Relaxed structures from a DFT study of an ordered monolayer of the carboxylic acid C13H26O2 (R-COOH → RCOO* + ½ H2, R = dodecyl) on bare TiC(100)

They can include metastable forms, forms that only their symmetry keeps from distorting, and reference structures, such as a clean host or a free molecule. Many lattices were held, and may come from another functional. Learned potentials proposed many of the starting structures, and made any amorphous part.

A slab (21 C, 25 H, 2 O and 8 Ti atoms), relaxed in rev-vdW-DF2 with the first 8 atoms held:
56
Lattice="-0.8474 4.2368 0 -4.2368 -0.8474 0 0 0 42" pbc="T T F"
Ti -2.118 -0.424 1
C 0 0 1
C -2.542 1.695 1
Ti -0.424 2.118 1
C -2.118 -0.424 3.16
Ti 0 0 3.16
Ti -2.542 1.695 3.16
C -0.424 2.118 3.16
C -2.536 1.704 5.304
Ti -0.43 2.122 5.329
Ti -2.958 3.808 5.331
C -0.853 4.23 5.307
C -2.162 -0.393 7.434
C -4.626 1.253 7.435
Ti -4.228 -0.846 7.532
Ti -2.539 1.688 7.53
O -2.377 2.069 9.533
O -1.145 3.965 9.566
C -1.933 3.122 10.109
H -2.626 -0.314 11.205
C -2.519 3.422 11.464
H -0.6 1.009 11.917
H -2.798 2.465 11.935
C -0.879 0.066 12.423
H -0.782 3.803 12.702
H -2.636 0.863 13.398
C -1.698 0.351 13.683
H -2.86 3.623 14.13
H -0.664 2.146 14.325
C -0.979 1.173 14.752
H -4.285 -0.192 15.051
H -2.775 1.938 15.685
C -1.847 1.416 15.987
H -2.172 0.438 16.396
H -0.827 3.193 16.689
C -1.155 2.213 17.091
H -4.468 0.841 17.399
H -2.962 2.972 18.009
C -2.041 2.441 18.316
H -2.375 1.46 18.709
H -1.014 4.202 19.046
C -1.356 3.223 19.436
H -4.678 1.839 19.749
H -2.319 -0.247 20.34
C -2.253 3.449 20.653
H -2.6 2.468 21.034
H -0.381 0.963 21.411
C -0.728 -0.021 21.788
H -4.899 2.827 22.101
H -2.537 0.744 22.681
C -1.633 0.194 23
H -2.838 3.448 23.361
H -0.608 1.938 23.822
C -0.959 0.944 24.147
H -0.084 0.391 24.526
H -1.652 1.094 24.99

A slab (21 C, 25 H, 2 O and 8 Ti atoms), relaxed in rev-vdW-DF2 with the first 8 atoms held:
56
Lattice="-0.8474 4.2368 0 -4.2368 -0.8474 0 0 0 42" pbc="T T F"
Ti -2.118 -0.424 1
C 0 0 1
C -2.542 1.695 1
Ti -0.424 2.118 1
C -2.118 -0.424 3.16
Ti 0 0 3.16
Ti -2.542 1.695 3.16
C -0.424 2.118 3.16
Ti -2.114 -0.418 5.329
C -0.009 0.007 5.304
C -2.534 1.69 5.306
Ti -0.429 2.111 5.331
C -4.631 1.316 7.433
C -2.989 3.783 7.434
Ti -2.549 1.694 7.531
Ti -0.846 4.229 7.529
O -0.291 0.283 9.533
O -2.161 1.554 9.564
C -1.107 1.086 10.107
H -4.246 1.593 11.189
C -0.681 1.599 11.457
H -4.273 -0.012 11.924
H -2.39 2.84 11.92
C -1.752 2.091 12.423
H -2.414 1.256 12.711
H -4.708 2.697 13.383
C -1.105 2.686 13.675
H -0.409 1.939 14.106
H -1.958 -0.383 14.344
C -2.083 3.126 14.763
H -2.684 2.256 15.091
H -4.217 -0.436 15.648
C -1.381 3.745 15.971
H -0.612 3.041 16.344
H -2.266 0.552 16.746
C -1.473 -0.124 17.119
H -2.841 3.2 17.469
H -4.507 0.621 17.955
C -0.761 0.537 18.299
H -5.025 3.267 18.647
H -2.504 1.514 19.132
C -1.681 0.856 19.476
H -2.166 -0.077 19.822
H -0.496 2.464 20.305
C -0.96 1.519 20.649
H -4.358 0.025 20.971
H -2.698 2.461 21.531
C -1.861 1.809 21.848
H -2.327 0.866 22.193
H -4.88 2.55 22.654
C -1.122 2.466 23.013
H -4.53 0.96 23.332
H -2.841 3.452 23.932
C -2.011 2.782 24.214
H -2.456 1.865 24.634
H -1.44 3.276 25.017

A slab (21 C, 25 H, 2 O and 8 Ti atoms), relaxed in rev-vdW-DF2 with the first 8 atoms held:
56
Lattice="-0.8474 4.2368 0 -4.2368 -0.8474 0 0 0 42" pbc="T T F"
Ti -2.118 -0.424 1
C 0 0 1
C -2.542 1.695 1
Ti -0.424 2.118 1
C -2.118 -0.424 3.16
Ti 0 0 3.16
Ti -2.542 1.695 3.16
C -0.424 2.118 3.16
C -2.537 1.704 5.307
Ti -0.429 2.123 5.328
Ti -2.957 3.808 5.331
C -0.854 4.228 5.304
C -2.163 -0.394 7.433
C -4.629 1.249 7.436
Ti -4.227 -0.846 7.529
Ti -2.54 1.688 7.533
O -1.131 3.947 9.534
O -2.404 2.079 9.566
C -1.939 3.136 10.106
H -2.463 -0.007 11.173
C -2.463 3.57 11.45
H -0.861 -0.01 11.913
H -3.684 1.848 11.923
C -2.944 2.5 12.424
H -2.099 1.851 12.717
H -3.579 -0.485 13.377
C -3.55 3.144 13.672
H -1.974 -0.373 14.093
H -4.669 1.418 14.359
C -3.96 2.163 14.769
H -3.071 1.589 15.096
H -0.424 -0.003 15.654
C -4.591 2.856 15.976
H -3.057 -0.593 16.341
H -1.349 1.949 16.767
C -0.694 2.763 17.132
H -4.003 1.423 17.484
H -2.321 3.923 17.96
C -1.372 3.468 18.306
H -4.129 -0.77 18.639
H -2.269 1.694 19.165
C -1.655 2.554 19.497
H -0.701 2.124 19.86
H -3.328 3.67 20.294
C -2.362 3.262 20.652
H -0.915 -0.097 20.963
H -3.215 1.49 21.557
C -2.613 2.367 21.865
H -1.648 1.959 22.223
H -4.28 3.492 22.649
C -3.317 3.086 23.014
H -1.868 -0.273 23.314
H -4.187 1.327 23.975
C -3.566 2.201 24.234
H -2.618 1.821 24.649
H -4.084 2.755 25.034

A slab (8 C and 8 Ti atoms), relaxed in rev-vdW-DF2 with the first 8 atoms held:
16
Lattice="-0.8474 4.2368 0 -4.2368 -0.8474 0 0 0 42" pbc="T T F"
Ti -2.118 -0.424 1
C 0 0 1
C -2.542 1.695 1
Ti -0.424 2.118 1
C -2.118 -0.424 3.16
Ti 0 0 3.16
Ti -2.542 1.695 3.16
C -0.424 2.118 3.16
Ti -2.119 -0.424 5.297
C -0.001 0 5.314
Ti -4.66 1.271 5.297
C -2.543 1.695 5.314
Ti -2.542 1.695 7.393
Ti -0.848 4.236 7.393
C -2.119 -0.423 7.499
C -4.659 1.27 7.5

A slab (46 C, 50 H, 4 O and 20 Ti atoms), relaxed in rev-vdW-DF2 with the first 20 atoms held:
120
Lattice="0 11.0156 0 -4.2368 -0.8474 0 0 0 42" pbc="T T F"
Ti -2.118 -0.424 1
C 0 0 1
C -2.542 1.695 1
Ti -0.424 2.118 1
Ti -2.966 3.813 1
C -0.847 4.237 1
C -3.39 5.931 1
Ti -1.271 6.355 1
Ti -3.813 8.05 1
C -1.695 8.474 1
C -2.118 -0.424 3.16
Ti 0 0 3.16
Ti -2.542 1.695 3.16
C -0.424 2.118 3.16
C -2.966 3.813 3.16
Ti -0.847 4.237 3.16
Ti -3.39 5.931 3.16
C -1.271 6.355 3.16
C -3.813 8.05 3.16
Ti -1.695 8.474 3.16
Ti -2.116 -0.417 5.332
C -0.009 0.005 5.305
C -2.533 1.689 5.3
Ti -0.424 2.1 5.32
Ti -2.964 3.815 5.306
C -0.847 4.238 5.304
C -3.384 5.941 5.304
Ti -1.279 6.372 5.324
Ti -3.809 8.042 5.333
C -1.701 8.464 5.306
C -0.392 2.175 7.439
Ti -0.837 4.239 7.375
C -1.224 6.313 7.448
C -3.856 8.077 7.441
C -2.147 10.552 7.439
Ti -2.543 1.709 7.534
C -2.958 3.816 7.473
Ti -3.383 5.918 7.548
Ti -1.708 8.483 7.527
Ti -0.007 11.004 7.527
O -0.308 0.266 9.544
O -1.914 8.134 9.534
O -2.177 1.538 9.552
O -3.143 6.242 9.579
C -1.187 0.976 10.135
C -2.495 7.184 10.151
H -4.089 2.187 11.234
C -1.013 1.232 11.608
H -1.553 3.337 11.647
C -2.365 7.146 11.659
H -1.165 8.933 11.765
C -0.678 2.708 11.895
H -1.551 6.425 11.874
H -0.203 0.584 11.977
H -1.942 0.953 12.134
H -3.286 6.705 12.079
H -2.877 9.201 12.061
C -2.044 8.505 12.278
H -3.498 3.936 13.12
C -0.284 2.883 13.362
H -3.62 1.422 13.567
H -0.933 4.922 13.694
C -0.007 4.322 13.797
C -1.79 8.444 13.784
H -0.594 10.24 13.817
H -1.079 2.46 14.007
H -0.953 7.747 13.986
H -2.302 10.508 14.172
H -2.673 8.021 14.304
C -1.457 9.817 14.366
H -2.876 5.527 15.112
C -3.746 3.544 15.242
H -2.791 2.988 15.321
H -4.229 -0.205 15.785
C -3.548 4.958 15.785
H -0.28 6.341 15.776
H -0.223 3.852 15.895
C -1.139 9.825 15.859
H -0.277 9.158 16.055
H -1.695 0.873 16.201
C -0.822 0.213 16.38
H -1.992 9.403 16.427
H -2.225 6.999 17.143
H -1.986 4.476 17.204
C -2.978 4.969 17.204
H -3.571 1.26 17.762
C -2.847 6.367 17.807
H -3.845 6.846 17.838
C -0.451 0.255 17.861
H -3.622 4.349 17.858
H -3.807 9.774 18.035
H -1.031 2.311 18.212
C -0.146 1.664 18.371
H -1.275 -0.182 18.459
H -1.238 5.907 19.18
C -2.247 6.364 19.213
H -1.546 8.412 19.178
C -3.985 0.852 19.847
H -2.857 2.698 19.762
C -2.15 7.757 19.836
H -2.856 5.711 19.867
H -3.159 8.212 19.874
H -3.103 0.201 20.002
H -0.316 3.757 20.21
C -3.673 2.256 20.367
H -0.563 1.258 20.455
H -0.533 7.309 21.196
C -1.542 7.759 21.239
H -0.865 9.832 21.208
C -3.278 2.283 21.844
H -2.14 4.144 21.77
C -1.457 9.157 21.849
H -2.142 7.101 21.896
H -2.402 1.625 21.996
H -2.46 9.603 21.96
H -3.836 4.351 22.259
H -4.096 1.846 22.447
C -2.959 3.689 22.352
H -0.984 9.142 22.844
H -2.655 3.682 23.41

A slab (46 C, 50 H, 4 O and 20 Ti atoms), relaxed in rev-vdW-DF2 with the first 20 atoms held:
120
Lattice="5.9315 3.3894 0 -3.3894 5.9315 0 0 0 42" pbc="T T F"
C 0 0 1
Ti -0.424 2.118 1
C 1.695 2.542 1
Ti 3.813 2.966 1
C -0.847 4.237 1
Ti 1.271 4.66 1
C 3.389 5.084 1
Ti -1.271 6.355 1
C 0.847 6.779 1
Ti 2.966 7.202 1
Ti 0 0 3.16
C -0.424 2.118 3.16
Ti 1.695 2.542 3.16
C 3.813 2.966 3.16
Ti -0.847 4.237 3.16
C 1.271 4.66 3.16
Ti 3.389 5.084 3.16
C -1.271 6.355 3.16
Ti 0.847 6.779 3.16
C 2.966 7.202 3.16
Ti -0.405 2.125 5.32
C 1.686 2.538 5.307
Ti 3.82 2.947 5.321
C -0.838 4.242 5.306
Ti 1.252 4.654 5.321
C 3.389 5.084 5.294
Ti -1.27 6.355 5.341
C 0.843 6.788 5.308
Ti 2.958 7.221 5.321
C 2.546 9.312 5.304
C -0.451 2.083 7.442
C 3.779 2.992 7.442
C 1.299 4.695 7.434
Ti 3.388 5.084 7.36
C 3.004 7.174 7.434
Ti 1.702 2.551 7.545
Ti 5.92 3.402 7.535
Ti -0.857 4.227 7.544
C -1.266 6.362 7.496
Ti 0.856 6.772 7.555
O 2.338 8.983 9.535
O 1.404 2.843 9.569
O -0.521 4.024 9.566
O 1.178 7.047 9.598
C 1.879 7.963 10.148
C 0.497 3.521 10.153
H 2.654 4.54 11.425
H -1.972 5.711 11.445
C 0.64 3.784 11.635
C 2.25 7.807 11.607
H 2.786 6.841 11.679
H 0.096 4.718 11.85
H 2.573 2.888 12.043
H 0.001 0.56 12.142
C 2.09 3.88 12.111
C -2.811 5.549 12.145
H 0.111 2.974 12.177
H 1.321 7.679 12.194
H 4.155 5.271 13.313
H -0.528 6.526 13.321
H -1.721 4.311 13.547
C 2.178 4.429 13.534
C -2.272 5.272 13.547
H 1.645 5.4 13.58
H 4.137 3.655 14.033
C 3.608 4.626 14.031
H 1.485 1.406 14.075
C -1.349 6.38 14.051
H 1.639 3.755 14.229
H 2.821 8.531 14.261
H -0.292 2.739 15.199
H 1.001 7.341 15.199
H -0.205 5.142 15.407
C 3.678 5.251 15.423
C -0.756 6.102 15.431
H 3.133 6.215 15.419
H -0.283 1.127 15.929
C -0.828 2.09 15.92
H 3.015 2.236 15.946
C 0.175 7.207 15.926
H 3.141 4.601 16.143
H -1.577 5.963 16.163
H 1.21 3.579 17.101
H 2.512 8.182 17.102
C -0.765 2.721 17.31
H -1.303 3.689 17.299
H 1.314 5.97 17.288
C 0.76 6.928 17.31
H 1.193 1.968 17.834
C 0.659 2.938 17.818
H 4.515 3.06 17.848
C 1.681 8.034 17.822
H 4.621 5.465 18.027
H -0.069 6.784 18.032
H 2.715 4.375 19.056
H -1.942 5.638 19.057
C 0.712 3.569 19.209
H 0.205 4.552 19.186
H 2.826 6.794 19.175
C 2.254 7.741 19.208
H 0.032 0.48 19.783
H 2.637 2.756 19.766
C 2.13 3.741 19.752
C -2.785 5.464 19.756
H 0.13 2.941 19.913
H 1.419 7.568 19.915
H -1.617 4.247 21.106
H 4.233 5.063 21.053
C -2.232 5.164 21.15
H 1.712 5.359 21.121
H -0.556 6.557 21.063
C 2.173 4.355 21.151
C 3.591 4.454 21.712
C -1.407 6.315 21.722
H 1.371 1.296 21.822
H 4.052 3.456 21.794
H 1.545 3.751 21.832
H 2.858 8.324 21.831
H 3.606 4.916 22.711
H -1 6.072 22.716

A slab (20 C and 20 Ti atoms), relaxed in rev-vdW-DF2 with the first 20 atoms held:
40
Lattice="5.9315 3.3894 0 -3.3894 5.9315 0 0 0 42" pbc="T T F"
C 0 0 1
Ti -0.424 2.118 1
C 1.695 2.542 1
Ti 3.813 2.966 1
C -0.847 4.237 1
Ti 1.271 4.66 1
C 3.389 5.084 1
Ti -1.271 6.355 1
C 0.847 6.779 1
Ti 2.966 7.202 1
Ti 0 0 3.16
C -0.424 2.118 3.16
Ti 1.695 2.542 3.16
C 3.813 2.966 3.16
Ti -0.847 4.237 3.16
C 1.271 4.66 3.16
Ti 3.389 5.084 3.16
C -1.271 6.355 3.16
Ti 0.847 6.779 3.16
C 2.966 7.203 3.16
C 0 0 5.315
Ti -0.424 2.118 5.294
C 1.694 2.542 5.315
Ti 3.813 2.966 5.294
C -0.848 4.237 5.315
Ti 1.271 4.66 5.294
C 3.389 5.084 5.315
Ti -1.271 6.355 5.294
C 0.847 6.779 5.315
Ti 2.965 7.202 5.294
Ti 0 0 7.393
Ti 1.694 2.542 7.393
Ti -0.848 4.237 7.393
Ti 3.389 5.084 7.393
Ti 0.847 6.779 7.393
C -0.425 2.118 7.506
C 3.812 2.966 7.505
C 1.27 4.66 7.505
C -1.272 6.355 7.506
C 2.965 7.203 7.505

A slab (46 C, 50 H, 4 O and 20 Ti atoms), relaxed in rev-vdW-DF2 with the first 20 atoms held:
120
Lattice="0 11.0156 0 -4.2368 -0.8474 0 0 0 42" pbc="T T F"
Ti -2.118 -0.424 1
C 0 0 1
C -2.542 1.695 1
Ti -0.424 2.118 1
Ti -2.966 3.813 1
C -0.847 4.237 1
C -3.39 5.931 1
Ti -1.271 6.355 1
Ti -3.813 8.05 1
C -1.695 8.474 1
C -2.118 -0.424 3.16
Ti 0 0 3.16
Ti -2.542 1.695 3.16
C -0.424 2.118 3.16
C -2.966 3.813 3.16
Ti -0.847 4.237 3.16
Ti -3.39 5.931 3.16
C -1.271 6.355 3.16
C -3.813 8.05 3.16
Ti -1.695 8.474 3.16
C -2.542 1.695 5.299
Ti -0.424 2.118 5.3
Ti -2.966 3.834 5.319
C -0.857 4.246 5.298
C -3.383 5.928 5.314
Ti -1.276 6.348 5.34
Ti -3.808 8.055 5.338
C -1.701 8.477 5.312
C -4.228 10.16 5.297
Ti -2.119 10.571 5.318
C -2.094 -0.365 7.434
Ti -2.542 1.695 7.367
C -2.99 3.758 7.44
Ti -0.004 0.018 7.526
C -0.425 2.119 7.457
Ti -0.846 4.216 7.528
C -1.249 6.395 7.456
C -3.834 8.012 7.453
Ti -1.69 8.47 7.54
Ti -3.393 5.932 7.552
O -1.175 4.391 9.533
O -3.894 10.047 9.54
O -3.046 5.658 9.593
O -2.011 8.799 9.558
C -2.899 9.508 10.134
C -2.103 5.01 10.157
H -1.9 0.734 11.449
H -3.667 0.733 11.61
H -0.828 6.803 11.603
C -2.765 9.768 11.613
C -2.025 4.995 11.666
C -2.744 0.246 11.973
H -1.258 4.259 11.957
H -2.522 7.06 12.026
H -1.844 9.281 11.965
H -2.995 4.668 12.079
H -3.622 9.285 12.122
C -1.664 6.39 12.2
C -2.593 0.415 13.485
H -1.624 2.348 13.456
H -0.172 8.226 13.59
H -3.378 2.43 13.691
C -1.29 6.375 13.682
H -1.695 -0.142 13.819
H -0.421 5.703 13.836
H -3.452 -0.071 13.992
C -2.472 1.857 13.972
H -1.85 8.414 14.118
C -0.959 7.767 14.222
H -2.118 5.938 14.273
C -2.256 1.93 15.485
H -1.188 3.81 15.482
H -3.742 8.859 15.548
H -1.378 1.308 15.75
C -0.506 7.788 15.681
H -2.923 3.969 15.798
H -3.824 6.332 15.797
H -3.121 1.469 16.003
C -2.035 3.343 16.021
H -1.183 9.796 16.104
C -0.251 9.205 16.198
H -1.275 7.302 16.312
C -1.752 3.371 17.523
H -0.614 5.21 17.504
H -3.109 10.375 17.516
C -4.007 8.407 17.648
H -0.888 2.713 17.739
H -3.054 7.85 17.74
H -2.332 5.428 17.87
H -0.54 0.207 18.107
H -2.613 2.934 18.068
C -1.462 4.77 18.065
C -3.814 9.83 18.174
H -0.497 8.723 18.292
H -2.459 0.852 19.52
H -0.006 6.629 19.532
C -1.138 4.784 19.559
C -3.306 9.875 19.614
H -0.268 4.125 19.749
H -2.331 9.352 19.675
H -1.716 6.836 19.932
H -4.127 0.799 20.107
H -1.985 4.343 20.121
C -0.84 6.18 20.106
C -3.152 0.277 20.166
H -3.997 9.304 20.263
H -1.809 2.33 21.534
C -2.644 0.316 21.608
C -0.49 6.189 21.595
H -3.607 7.215 21.594
H -1.669 -0.203 21.662
H -3.843 4.698 21.763
H -1.091 8.247 22.005
C -0.212 7.593 22.132
C -2.501 1.736 22.154
H -3.473 2.257 22.156
H -1.317 5.727 22.166
H -3.334 -0.263 22.251
H -2.115 1.741 23.185
H -4.194 6.73 23.203

A slab (20 C and 20 Ti atoms), relaxed in rev-vdW-DF2 with the first 20 atoms held:
40
Lattice="0 11.0156 0 -4.2368 -0.8474 0 0 0 42" pbc="T T F"
Ti -2.118 -0.424 1
C 0 0 1
C -2.542 1.695 1
Ti -0.424 2.118 1
Ti -2.966 3.813 1
C -0.847 4.237 1
C -3.39 5.931 1
Ti -1.271 6.355 1
Ti -3.813 8.05 1
C -1.695 8.474 1
C -2.118 -0.424 3.16
Ti 0 0 3.16
Ti -2.542 1.695 3.16
C -0.424 2.118 3.16
C -2.966 3.813 3.16
Ti -0.847 4.237 3.16
Ti -3.39 5.931 3.16
C -1.271 6.355 3.16
C -3.813 8.05 3.16
Ti -1.695 8.474 3.16
Ti -2.118 -0.424 5.297
C 0 0 5.316
C -2.542 1.694 5.316
Ti -0.423 2.119 5.298
Ti -2.966 3.813 5.297
C -0.847 4.237 5.315
C -3.389 5.932 5.316
Ti -1.271 6.355 5.298
Ti -3.813 8.05 5.297
C -1.695 8.474 5.316
Ti 0 0 7.397
Ti -2.541 1.694 7.397
Ti -0.847 4.237 7.396
Ti -3.389 5.932 7.397
Ti -1.694 8.473 7.396
C -2.118 -0.424 7.508
C -0.424 2.119 7.511
C -2.965 3.813 7.507
C -1.271 6.355 7.511
C -3.813 8.05 7.508

A slab (25 C, 25 H, 2 O and 12 Ti atoms), relaxed in rev-vdW-DF2 with the first 12 atoms held:
64
Lattice="-3.3894 5.9315 0 -4.2368 -0.8474 0 0 0 42" pbc="T T F"
Ti -2.118 -0.424 1
C 0 0 1
Ti -4.66 1.271 1
C -2.542 1.695 1
C -5.084 3.389 1
Ti -2.966 3.813 1
C -2.118 -0.424 3.16
Ti 0 0 3.16
C -4.66 1.271 3.16
Ti -2.542 1.695 3.16
Ti -5.084 3.389 3.16
C -2.966 3.813 3.16
C -4.231 -0.838 5.306
Ti -2.126 -0.407 5.326
Ti -4.654 1.255 5.327
C -2.547 1.686 5.307
C -5.084 3.389 5.305
Ti -2.966 3.812 5.304
Ti -5.085 3.389 7.376
C -5.463 5.469 7.446
C -4.696 1.311 7.453
Ti -2.551 1.714 7.544
C -2.965 3.809 7.481
Ti -3.386 5.917 7.536
O -3.973 -0.547 9.547
O -2.71 1.325 9.571
C -3.245 0.319 10.143
H -4.57 4.816 11.117
H -6.052 3.861 11.324
C -2.937 0.063 11.597
C -5.482 4.714 11.736
H -2.4 0.932 12.008
H -3.886 -0.056 12.151
H -3.344 3.255 12.736
H -4.813 2.303 12.978
C -5.099 4.438 13.188
C -4.253 3.177 13.365
H -4.544 5.307 13.595
H -6.017 4.353 13.804
H -2.083 1.76 14.404
H -3.543 0.796 14.66
C -3.854 2.933 14.821
C -2.996 1.686 15.029
H -3.307 3.819 15.201
H -4.768 2.857 15.443
H -0.817 0.3 16.071
H -5.659 5.262 16.335
C -2.592 1.466 16.486
C -1.726 0.225 16.699
H -2.05 2.359 16.855
H -3.504 1.389 17.111
H -2.934 4.769 17.738
H -4.388 3.805 18.016
C -1.315 0.01 18.156
C -3.84 4.7 18.372
H -0.77 0.904 18.519
H -2.224 -0.063 18.786
H -5.88 2.452 19.423
H -3.104 2.339 19.735
C -3.423 4.496 19.829
C -2.561 3.25 20.033
H -7.112 4.544 20.178
H -4.329 4.429 20.46
H -2.257 3.131 21.085

A slab (25 C, 25 H, 2 O and 12 Ti atoms), relaxed in rev-vdW-DF2 with the first 12 atoms held:
64
Lattice="-3.3894 5.9315 0 -4.2368 -0.8474 0 0 0 42" pbc="T T F"
Ti -2.118 -0.424 1
C 0 0 1
Ti -4.66 1.271 1
C -2.542 1.695 1
C -5.084 3.389 1
Ti -2.966 3.813 1
C -2.118 -0.424 3.16
Ti 0 0 3.16
C -4.66 1.271 3.16
Ti -2.542 1.695 3.16
Ti -5.084 3.389 3.16
C -2.966 3.813 3.16
Ti -2.117 -0.406 5.326
C -0.008 0.006 5.305
Ti -4.661 1.253 5.327
C -2.535 1.688 5.306
C -5.083 3.389 5.305
Ti -2.965 3.812 5.304
Ti -5.083 3.388 7.377
C -5.532 5.455 7.447
C -4.642 1.322 7.453
Ti -2.542 1.714 7.543
C -2.963 3.809 7.482
Ti -3.385 5.914 7.537
O -0.355 0.176 9.551
O -2.24 1.42 9.567
C -1.355 0.707 10.145
H -5.998 4.497 11.129
H -4.27 4.256 11.45
C -1.531 0.386 11.608
C -5.166 4.809 11.789
H -2.378 0.971 11.999
H -0.618 0.685 12.154
H -2.176 3.398 12.749
H -4.709 2.434 13.21
C -5.494 4.448 13.236
C -5.66 2.946 13.46
H -6.425 4.967 13.543
H -4.701 4.833 13.907
H -2.659 1.498 14.427
C -6.07 2.596 14.891
H -0.972 1.459 14.953
H -2.803 3.929 15.12
C -1.949 1.943 15.151
H -5.339 3.035 15.599
H -3.18 -0.36 16.104
C -2.405 1.607 16.571
H -4.896 5.571 16.675
C -2.499 0.106 16.843
H -3.393 2.074 16.756
H -1.712 2.07 17.299
H -2.914 4.584 17.799
C -2.982 -0.227 18.254
H -3.975 0.237 18.417
H -5.477 3.737 18.367
C -6.467 4.206 18.534
H -2.305 0.242 18.995
H -3.498 2.741 19.515
C -2.712 4.731 19.949
H -1.824 2.744 20.112
H -3.699 5.202 20.109
C -2.808 3.23 20.223
H -6.264 4.352 20.68
H -3.171 3.024 21.241

A slab (25 C, 25 H, 2 O and 12 Ti atoms), relaxed in rev-vdW-DF2 with the first 12 atoms held:
64
Lattice="-3.3894 5.9315 0 -4.2368 -0.8474 0 0 0 42" pbc="T T F"
Ti -2.118 -0.424 1
C 0 0 1
Ti -4.66 1.271 1
C -2.542 1.695 1
C -5.084 3.389 1
Ti -2.966 3.813 1
C -2.118 -0.424 3.16
Ti 0 0 3.16
C -4.66 1.271 3.16
Ti -2.542 1.695 3.16
Ti -5.084 3.389 3.16
C -2.966 3.813 3.16
C 0.001 0 5.305
Ti -4.659 1.29 5.325
C -2.55 1.702 5.305
C -5.077 3.383 5.308
Ti -2.966 3.796 5.328
Ti -5.507 5.507 5.303
C -4.685 1.22 7.443
Ti -7.625 5.083 7.375
Ti -2.539 1.681 7.535
Ti -5.082 3.41 7.548
C -2.95 3.865 7.454
C -5.506 5.503 7.481
O -2.908 1.867 9.539
O -4.805 3.086 9.582
C -3.941 2.329 10.134
H -4.248 -0.219 11.076
H -2.637 0.359 11.502
C -4.161 1.887 11.565
C -3.703 0.441 11.78
H -5.228 2.023 11.806
H -3.593 2.567 12.23
H -2.876 4.634 12.664
C -3.904 -0.064 13.207
H -5.598 4.53 13.18
C -6.681 4.483 13.411
H -0.747 0.756 13.452
H -3.449 0.648 13.924
H -2.357 2.689 14.266
H -5.123 2.648 14.818
C -6.877 3.917 14.816
C -1.972 3.405 15.02
H -3.724 4.679 15.033
H -6.479 4.634 15.561
H -1.914 0.748 15.877
H -4.672 0.7 16.414
C -2.183 2.826 16.418
C -1.52 1.465 16.624
H -3.269 2.74 16.618
H -6.033 2.692 17.172
H -4.862 4.742 17.51
C -1.724 0.898 18.028
H -3.373 5.541 18.02
H -2.809 0.818 18.238
C -4.455 5.467 18.242
H -1.326 1.614 18.774
H -4.385 2.815 19.148
H -2.9 3.612 19.705
C -4.647 4.92 19.657
C -3.99 3.556 19.863
H -5.73 4.852 19.875
H -4.237 5.646 20.384
H -4.164 3.167 20.879

A slab (12 C and 12 Ti atoms), relaxed in rev-vdW-DF2 with the first 12 atoms held:
24
Lattice="-3.3894 5.9315 0 -4.2368 -0.8474 0 0 0 42" pbc="T T F"
Ti -2.118 -0.424 1
C 0 0 1
Ti -4.66 1.271 1
C -2.542 1.695 1
C -5.084 3.389 1
Ti -2.966 3.813 1
C -2.118 -0.424 3.16
Ti 0 0 3.16
C -4.66 1.271 3.16
Ti -2.542 1.695 3.16
Ti -5.084 3.389 3.16
C -2.966 3.813 3.16
Ti -2.118 -0.424 5.292
C 0 0 5.315
Ti -4.66 1.271 5.292
C -2.542 1.695 5.315
C -5.084 3.389 5.315
Ti -2.966 3.813 5.293
Ti -4.237 -0.847 7.392
Ti -2.542 1.695 7.392
Ti -5.084 3.39 7.392
C -2.119 -0.423 7.503
C -4.66 1.271 7.503
C -2.966 3.813 7.503
